First-principles data

bilayer of WSSe (Se-W-S from the bottom) on WSSe (S-W-Se from the bottom) sliding from AbA BcB to AbA CaC stacking, vertical pressure Pz = 4 GPa, site labels in bottom-up order, uppercase anions | LDA (remark: not checked against measurements) | single-layer 2D elastic constant C11 145.8 N/m | single-layer 2D elastic constant C12 27.4 N/m